Relaxed structures from a DFT study of interstitial Li at the Ga core of the 30° Shockley partial in GaP (F-43m)

They can include metastable forms and reference structures, such as a clean host or a free molecule. Learned potentials proposed many of the starting structures, and made any amorphous part.

The defect in the dipole's cell (Ga288LiP288, net moment 1 μB), relaxed in r2SCAN:
577
Lattice="20.6184 -18.908 0.9328 19.5518 18.908 -0.8187 0 0 15.4207" pbc="T T T"
P 12.016 9.043 -0.345
Ga 27.621 9.844 -0.273
P 16.531 5.894 -0.177
Ga 25.434 6.682 -0.194
P 18.741 9.034 -0.157
P 25.412 9.036 -0.198
Ga 14.26 9.82 -0.225
P 14.287 12.189 -0.2
P 21.066 2.743 -0.068
Ga 16.586 3.534 -0.113
Ga 23.278 3.534 -0.091
P 23.221 5.891 -0.144
Ga 18.761 6.674 -0.144
Ga 20.968 9.819 -0.149
P 20.975 12.179 -0.115
Ga 16.531 12.965 -0.126
Ga 23.199 12.97 -0.141
P 23.232 15.328 -0.068
Ga 14.574 0.382 0.049
Ga 21.175 0.385 0.043
P 16.595 15.328 -0.041
Ga 18.84 16.13 -0.016
P 12.405 -0.422 0.098
Ga 25.824 -2.758 0.233
Ga 12.457 -2.78 0.266
P 28.168 -6.675 0.389
P 30.425 -3.458 0.394
Ga 10.313 -6.011 0.455
Ga 30.408 -5.851 0.482
P 10.309 -3.7 0.46
P 8.072 -6.727 0.577
Ga 5.893 -2.764 0.701
Ga 32.693 -2.718 0.819
P 5.975 -0.396 0.863
Ga 3.812 0.406 0.93
P 39.641 -0.409 1.064
Ga 37.446 0.399 1.125
P 32.843 -0.354 1.204
P 4.066 2.766 1.159
Ga 6.339 3.528 1.228
P 6.389 5.898 1.322
Ga 33.172 3.611 1.436
P 33.202 5.954 1.474
Ga 8.643 6.653 1.495
P 10.975 2.688 1.623
P 30.954 2.872 1.596
Ga 28.751 6.742 1.619
P 28.743 9.082 1.633
Ga 10.894 9.852 1.558
Ga 13.199 3.519 1.727
P 13.159 5.886 1.656
P 26.555 5.907 1.725
Ga 15.395 6.673 1.736
P 15.385 9.037 1.715
Ga 24.298 9.816 1.739
P 17.719 2.745 1.837
P 24.398 2.748 1.84
Ga 19.94 3.529 1.848
Ga 26.599 3.55 1.783
P 19.882 5.888 1.791
Ga 22.103 6.673 1.784
P 22.078 9.03 1.775
Ga 17.621 9.818 1.768
P 17.639 12.181 1.803
P 24.295 12.169 1.771
Ga 19.871 12.969 1.822
P 9.149 -0.591 1.86
P 28.888 -0.392 1.885
Ga 24.524 0.391 1.944
P 19.924 15.331 1.903
Ga 22.155 16.133 1.885
P 15.641 -0.4 2.02
P 22.319 -0.406 1.972
Ga 11.241 0.35 1.995
Ga 17.849 0.389 1.983
P 18.015 -16.141 2.122
Ga 20.243 -15.344 2.091
P 20.232 -3.545 2.104
Ga 15.764 -2.757 2.126
Ga 22.453 -2.763 2.109
P 20.3 -12.983 2.165
Ga 15.869 -12.178 2.22
Ga 22.534 -12.199 2.176
P 15.869 -9.825 2.242
P 22.552 -9.836 2.202
Ga 24.789 -9.057 2.247
Ga 18.091 -9.043 2.201
P 18.067 -6.686 2.184
P 24.779 -6.692 2.22
Ga 20.29 -5.903 2.17
P 13.559 -3.553 2.205
P 26.973 -3.539 2.201
Ga 29.204 -2.722 2.245
Ga 13.607 -5.909 2.257
Ga 27.015 -5.904 2.29
P 29.281 -9.869 2.39
Ga 11.419 -9.064 2.368
P 11.403 -6.72 2.393
P 31.534 -6.671 2.444
Ga 9.178 -2.848 2.36
Ga 30.929 0.623 2.371
Ga 6.957 -5.952 2.521
Ga 33.785 -5.915 2.648
P 6.971 -3.611 2.583
P 33.838 -3.547 2.732
Ga 36.105 -2.78 2.824
Ga 7.242 0.376 2.771
P 2.741 -0.406 2.859
Ga 0.546 0.401 2.915
P 36.32 -0.416 3.021
Ga 34.136 0.386 3.126
P 7.484 2.72 3.162
P 34.246 2.765 3.324
Ga 32.099 6.726 3.423
Ga 9.766 3.439 3.472
P 9.773 5.834 3.458
P 29.861 6.013 3.535
P 12.015 9.041 3.511
Ga 29.87 3.692 3.551
Ga 12.01 6.658 3.557
Ga 14.256 9.824 3.63
Ga 27.631 9.839 3.581
P 14.348 2.736 3.696
P 27.717 2.756 3.698
Ga 16.58 3.526 3.745
P 16.526 5.887 3.679
P 23.226 5.891 3.709
Ga 18.757 6.67 3.712
Ga 25.44 6.687 3.66
P 18.74 9.031 3.698
P 25.416 9.041 3.656
Ga 20.968 9.818 3.706
P 14.278 12.195 3.656
P 20.979 12.179 3.739
Ga 16.522 12.969 3.731
Ga 23.204 12.97 3.714
Ga 27.79 0.376 3.832
P 21.071 2.743 3.784
Ga 23.281 3.534 3.763
P 16.576 15.332 3.82
P 23.25 15.333 3.789
Ga 18.818 16.13 3.841
P 18.999 -0.403 3.903
P 25.602 -0.409 3.905
Ga 14.479 0.382 3.93
Ga 21.202 0.386 3.889
P 21.336 -16.139 4.012
Ga 23.579 -15.344 4.023
P 16.898 -3.549 4.048
Ga 19.109 -2.76 4.022
P 12.252 -0.419 4.022
Ga 16.911 -15.343 4.064
P 16.965 -12.981 4.131
P 23.644 -12.982 4.107
Ga 19.19 -12.194 4.099
P 19.201 -9.833 4.126
Ga 21.43 -9.05 4.126
P 21.412 -6.69 4.106
Ga 16.952 -5.905 4.112
Ga 23.643 -5.912 4.132
P 23.586 -3.552 4.059
Ga 12.436 -2.771 4.132
Ga 25.813 -2.761 4.095
Ga 25.889 -12.205 4.17
P 25.917 -9.835 4.188
Ga 14.76 -9.047 4.18
P 14.738 -6.695 4.167
P 28.172 -6.671 4.243
P 30.439 -3.448 4.243
P 12.547 -9.844 4.263
Ga 28.161 -9.053 4.292
Ga 10.272 -5.912 4.324
Ga 30.412 -5.842 4.334
P 10.232 -3.543 4.342
P 8.065 -6.722 4.431
Ga 5.928 -2.789 4.551
Ga 32.729 -2.743 4.667
P 6.117 -0.421 4.698
Ga 3.904 0.398 4.778
Ga 31.007 0.624 4.83
P 39.577 -0.407 4.928
Ga 37.379 0.4 4.995
P 4.081 2.763 5.011
P 33.061 -0.416 5.073
Ga 6.343 3.537 5.074
P 6.391 5.903 5.172
Ga 33.19 3.619 5.279
P 33.211 5.96 5.331
Ga 8.644 6.658 5.346
P 30.988 2.884 5.431
Ga 10.893 9.856 5.412
P 10.938 2.667 5.496
P 13.148 5.871 5.514
Ga 28.752 6.738 5.489
P 28.744 9.077 5.495
Ga 13.187 3.498 5.59
Ga 26.597 3.549 5.617
P 19.885 5.888 5.645
P 26.554 5.907 5.579
Ga 15.389 6.664 5.59
Ga 22.106 6.671 5.637
P 15.381 9.031 5.568
P 22.078 9.028 5.629
Ga 17.618 9.813 5.622
Ga 24.298 9.811 5.595
P 24.291 12.164 5.63
P 29.047 -0.351 5.739
P 17.729 2.745 5.688
P 24.395 2.747 5.696
Ga 19.948 3.53 5.702
P 17.637 12.176 5.654
Ga 19.869 12.967 5.673
P 19.919 15.329 5.75
Ga 22.147 16.135 5.73
P 15.684 -0.408 5.826
P 22.301 -0.408 5.84
Ga 17.881 0.389 5.811
Ga 24.497 0.388 5.817
Ga 20.228 -15.342 5.947
P 17.997 -16.141 5.978
P 20.294 -12.981 6.02
Ga 22.528 -12.192 6.032
P 18.068 -6.686 6.043
Ga 20.29 -5.905 6.028
P 13.581 -3.571 6.035
P 20.231 -3.547 5.964
Ga 15.782 -2.765 5.968
Ga 22.45 -2.764 5.967
Ga 11.172 0.351 6.012
Ga 15.874 -12.175 6.074
P 15.872 -9.823 6.1
P 22.551 -9.83 6.058
Ga 24.79 -9.05 6.104
Ga 18.093 -9.042 6.059
P 24.785 -6.684 6.075
Ga 13.621 -5.926 6.099
Ga 27.023 -5.892 6.144
P 26.992 -3.523 6.053
Ga 29.23 -2.692 6.094
P 29.28 -9.867 6.245
Ga 11.424 -9.084 6.196
P 11.416 -6.744 6.195
P 31.53 -6.668 6.3
Ga 6.955 -5.971 6.383
Ga 9.163 -2.894 6.371
Ga 33.782 -5.916 6.514
P 6.951 -3.627 6.464
P 33.828 -3.549 6.61
Ga 36.091 -2.77 6.691
P 2.736 -0.402 6.671
Ga 0.543 0.404 6.735
Ga 7.07 0.401 6.711
P 36.274 -0.405 6.922
Ga 34.076 0.424 7.041
P 7.458 2.734 7.022
P 9.152 -0.601 7.057
P 34.239 2.787 7.19
Ga 9.757 3.455 7.343
P 9.765 5.843 7.314
Ga 32.094 6.727 7.278
Ga 29.881 3.61 7.385
P 29.874 5.959 7.387
Ga 12.007 6.66 7.413
P 12.014 9.042 7.365
Ga 27.624 9.829 7.437
P 14.372 2.738 7.548
P 27.705 2.775 7.544
P 16.532 5.895 7.532
Ga 25.438 6.677 7.516
P 25.413 9.031 7.512
Ga 14.259 9.819 7.485
P 14.285 12.187 7.51
Ga 27.858 0.424 7.626
P 21.071 2.742 7.643
Ga 16.595 3.536 7.595
Ga 23.283 3.532 7.619
P 23.223 5.889 7.566
Ga 18.762 6.674 7.565
P 18.739 9.033 7.553
Ga 20.966 9.816 7.56
P 20.97 12.175 7.595
Ga 16.528 12.966 7.584
Ga 23.192 12.961 7.569
P 23.212 15.32 7.643
P 25.656 -0.396 7.732
P 16.589 15.328 7.667
Ga 18.831 16.131 7.695
P 12.471 -0.448 7.822
P 18.98 -0.401 7.768
Ga 14.626 0.391 7.752
Ga 21.188 0.384 7.755
P 21.335 -16.138 7.861
Ga 16.909 -15.339 7.926
Ga 23.578 -15.343 7.872
P 16.892 -3.547 7.908
P 23.595 -3.545 7.913
Ga 19.105 -2.758 7.879
Ga 25.823 -2.751 7.941
P 16.964 -12.978 7.99
P 23.643 -12.981 7.957
Ga 19.189 -12.192 7.957
Ga 25.889 -12.209 8.025
P 19.204 -9.831 7.982
P 25.916 -9.838 8.044
Ga 14.754 -9.049 8.037
Ga 21.432 -9.048 7.983
P 14.731 -6.695 8.027
P 21.417 -6.687 7.962
Ga 16.948 -5.904 7.97
Ga 23.647 -5.906 7.987
Ga 12.496 -2.813 7.977
P 12.535 -9.833 8.122
Ga 28.159 -9.054 8.146
P 28.168 -6.672 8.099
P 30.425 -3.453 8.102
Ga 10.321 -6.062 8.16
Ga 30.407 -5.844 8.191
P 10.349 -3.749 8.164
P 8.073 -6.741 8.285
Ga 5.868 -2.791 8.408
Ga 32.695 -2.715 8.531
P 5.904 -0.415 8.561
Ga 3.756 0.421 8.649
P 39.626 -0.408 8.777
Ga 37.434 0.399 8.83
P 32.884 -0.364 8.929
P 4.059 2.772 8.871
Ga 6.335 3.535 8.942
P 6.385 5.902 9.034
Ga 33.173 3.611 9.149
P 33.205 5.955 9.188
Ga 8.64 6.659 9.208
P 9.216 -0.607 9.329
P 10.986 2.694 9.327
P 30.955 2.9 9.316
Ga 28.758 6.732 9.326
P 28.747 9.074 9.346
Ga 10.894 9.854 9.268
Ga 13.214 3.525 9.438
P 13.162 5.89 9.365
P 26.559 5.905 9.436
Ga 15.399 6.674 9.446
P 15.386 9.038 9.425
Ga 24.301 9.816 9.448
P 17.726 2.747 9.546
Ga 26.606 3.547 9.485
P 19.885 5.89 9.501
Ga 22.106 6.674 9.493
P 22.08 9.032 9.484
Ga 17.622 9.818 9.479
P 17.638 12.18 9.513
P 24.298 12.171 9.479
Ga 19.869 12.968 9.533
P 28.881 -0.396 9.594
P 24.404 2.747 9.552
Ga 19.946 3.532 9.557
P 19.917 15.329 9.613
Ga 22.145 16.13 9.598
P 15.67 -0.403 9.723
P 22.328 -0.404 9.688
Ga 11.315 0.367 9.676
Ga 17.871 0.391 9.691
Ga 24.537 0.39 9.654
P 18.009 -16.141 9.831
Ga 20.235 -15.342 9.802
P 20.235 -3.544 9.818
Ga 15.783 -2.761 9.835
Ga 22.457 -2.761 9.821
Ga 30.938 0.629 9.845
P 20.297 -12.981 9.876
Ga 15.87 -12.177 9.931
Ga 22.53 -12.196 9.889
P 22.551 -9.834 9.914
Ga 18.092 -9.042 9.913
P 18.07 -6.685 9.897
P 24.778 -6.69 9.932
Ga 20.292 -5.902 9.882
P 13.582 -3.568 9.918
P 26.972 -3.538 9.91
P 15.871 -9.824 9.955
Ga 24.787 -9.054 9.959
Ga 13.619 -5.924 9.965
Ga 27.014 -5.903 10
Ga 9.199 -2.896 10.018
Ga 29.202 -2.72 9.952
P 29.279 -9.865 10.1
Ga 11.425 -9.081 10.077
P 11.415 -6.74 10.1
P 31.533 -6.669 10.153
Ga 6.963 -5.956 10.228
P 6.978 -3.607 10.281
Ga 33.786 -5.917 10.361
P 33.839 -3.551 10.443
Ga 7.215 0.379 10.371
Ga 36.107 -2.782 10.536
P 2.715 -0.408 10.573
Ga 0.528 0.404 10.627
P 36.336 -0.421 10.741
Ga 34.152 0.368 10.833
P 7.505 2.705 10.855
P 34.25 2.755 11.035
Ga 32.102 6.728 11.135
Ga 9.789 3.445 11.188
P 9.775 5.837 11.163
P 12.016 9.042 11.22
Ga 29.876 3.695 11.258
P 29.864 6.016 11.255
Ga 12.014 6.661 11.268
Ga 14.258 9.824 11.341
Ga 27.632 9.843 11.289
P 14.358 2.742 11.405
P 27.722 2.766 11.412
P 16.53 5.891 11.389
P 23.227 5.893 11.42
Ga 18.76 6.673 11.421
Ga 25.441 6.689 11.367
P 18.742 9.034 11.408
P 25.417 9.043 11.366
Ga 20.97 9.82 11.416
P 14.28 12.194 11.368
P 20.982 12.181 11.449
Ga 16.524 12.966 11.443
Ga 23.208 12.973 11.424
Ga 27.81 0.394 11.54
P 21.072 2.745 11.495
Ga 16.588 3.53 11.454
Ga 23.282 3.535 11.471
P 16.58 15.328 11.531
P 23.257 15.334 11.492
P 19 -0.401 11.62
P 25.621 -0.404 11.622
Ga 14.503 0.389 11.617
Ga 21.204 0.388 11.602
Ga 18.821 16.129 11.556
P 21.332 -16.137 11.722
Ga 23.576 -15.342 11.739
Ga 19.111 -2.758 11.735
P 12.288 -0.421 11.684
Ga 16.91 -15.344 11.776
P 16.965 -12.981 11.843
P 23.642 -12.98 11.818
Ga 19.189 -12.193 11.812
P 19.202 -9.832 11.839
Ga 21.43 -9.048 11.838
P 21.413 -6.688 11.819
Ga 16.953 -5.904 11.825
Ga 23.644 -5.909 11.844
P 16.9 -3.547 11.765
P 23.59 -3.548 11.772
Ga 12.446 -2.776 11.829
Ga 25.818 -2.758 11.805
Ga 25.888 -12.205 11.885
P 25.917 -9.835 11.9
Ga 14.761 -9.046 11.894
P 14.739 -6.694 11.885
P 12.548 -9.841 11.981
Ga 28.161 -9.052 12.004
P 28.172 -6.67 11.953
Ga 10.276 -5.915 12.013
Ga 30.412 -5.841 12.044
P 10.241 -3.546 12.012
P 30.439 -3.446 11.953
P 8.068 -6.717 12.141
Ga 5.937 -2.781 12.258
Ga 31.02 0.625 12.304
Ga 32.73 -2.744 12.375
P 6.148 -0.416 12.355
Ga 3.924 0.394 12.46
P 39.584 -0.409 12.648
Ga 37.391 0.4 12.707
P 4.089 2.758 12.715
P 33.055 -0.412 12.785
Ga 6.356 3.518 12.784
P 6.397 5.891 12.877
Ga 33.199 3.615 12.986
P 33.212 5.958 13.043
P 30.995 2.861 13.149
Ga 8.648 6.653 13.058
Ga 10.894 9.854 13.122
P 10.96 2.689 13.192
P 13.156 5.881 13.223
Ga 28.748 6.75 13.195
P 28.742 9.088 13.207
Ga 13.196 3.511 13.3
Ga 26.591 3.556 13.323
P 26.552 5.913 13.291
Ga 15.394 6.67 13.301
Ga 22.106 6.674 13.347
P 15.385 9.036 13.279
P 22.08 9.031 13.339
Ga 17.622 9.816 13.333
Ga 24.299 9.816 13.305
P 24.295 12.169 13.339
P 17.726 2.747 13.4
P 24.392 2.749 13.406
Ga 19.945 3.531 13.412
P 19.885 5.889 13.356
P 17.643 12.179 13.365
Ga 19.875 12.969 13.385
Ga 22.163 16.137 13.441
P 15.663 -0.402 13.542
P 29.091 -0.337 13.464
Ga 17.865 0.39 13.523
Ga 24.497 0.391 13.523
P 19.931 15.331 13.46
P 22.3 -0.406 13.553
Ga 11.151 0.355 13.614
P 18.001 -16.141 13.689
Ga 20.232 -15.342 13.66
P 20.295 -12.981 13.732
Ga 22.529 -12.192 13.745
Ga 20.289 -5.903 13.74
P 20.229 -3.545 13.678
Ga 15.77 -2.759 13.678
Ga 22.45 -2.763 13.679
Ga 15.876 -12.174 13.785
P 15.871 -9.822 13.814
P 22.553 -9.829 13.769
Ga 18.092 -9.041 13.771
Ga 24.791 -9.049 13.815
P 18.066 -6.684 13.756
P 24.787 -6.682 13.786
Ga 13.613 -5.913 13.81
P 13.567 -3.558 13.753
P 26.997 -3.519 13.764
Ga 29.236 -2.692 13.808
Ga 11.42 -9.065 13.908
P 11.405 -6.721 13.909
Ga 27.026 -5.89 13.854
P 29.282 -9.869 13.954
P 31.531 -6.669 14.009
Ga 9.172 -2.85 14.029
Ga 6.958 -5.953 14.094
Ga 33.782 -5.917 14.224
P 6.964 -3.612 14.168
P 33.829 -3.548 14.319
Ga 36.095 -2.781 14.402
P 2.769 -0.401 14.373
Ga 0.57 0.402 14.444
Ga 7.137 0.386 14.385
P 9.216 -0.582 14.491
P 36.291 -0.415 14.635
Ga 34.111 0.421 14.744
P 7.471 2.727 14.731
P 34.247 2.787 14.901
Li 30.997 0.83 15.046
Ga 9.764 3.444 15.049
P 9.77 5.837 15.023
Ga 32.1 6.739 14.986
Ga 29.86 3.645 15.098
P 29.875 5.979 15.097
Ga 12.009 6.661 15.123
Ga 27.834 0.425 15.345
P 14.365 2.737 15.261
P 27.695 2.781 15.255
P 25.646 -0.402 15.443
P 18.965 -0.4 15.48
P 21.344 -16.139 15.569
Ga 16.92 -15.338 15.637
Ga 23.589 -15.348 15.582
P 16.881 -3.541 15.62
P 23.595 -3.546 15.623
Ga 19.096 -2.757 15.59
P 16.966 -12.978 15.7
P 23.648 -12.985 15.666
Ga 19.192 -12.192 15.668
Ga 25.896 -12.216 15.732
P 19.205 -9.831 15.693
Ga 14.751 -9.04 15.748
Ga 21.433 -9.048 15.694
P 14.723 -6.685 15.739
P 21.417 -6.687 15.673
Ga 16.941 -5.899 15.681
Ga 23.648 -5.907 15.698
P 12.53 -9.82 15.832
P 25.918 -9.843 15.752
Ga 28.161 -9.057 15.857
